Computed values

| formula | system | method | remark | Al 2p3/2 binding energy shift relative to the substrate peak [eV] |
|---|---|---|---|---|
| hydroxylated alpha-phase Al<sub>2</sub>O<sub>3</sub> (0001) with 15.3 × 10¹⁴ bridging OH groups per cm² | Al atom (in C4H10AlO4; bonded to O and C, and to 3 O of the surface) of the adsorbed product of the step O-AlMe(OiPr)* + O3 → O-AlMe(OCMe2-OOOH)* (earlier: AlMe2(OiPr) monomer binds at O-H and loses Me as CH4), at a coverage of 0.73/nm² | HSE06 ΔSCF on r2SCAN+rVV10 geometries | its lab check passed, but had no case like this; the product may have lower forms | 0.15 |
| bare AlN(10-10) | surface Al atom (bonded to 3 N, and to N of the adsorbate; level with the adsorbate-free surface's top heavy atom) beside intact adsorbed Hf(NMe2)4, coverage 0.59 per nm² | PBEsol ΔSCF on r2SCAN+rVV10 geometries | its lab check passed, but had no case like this; partly dissociated, with a bond stretched by over 18% | 0.52 |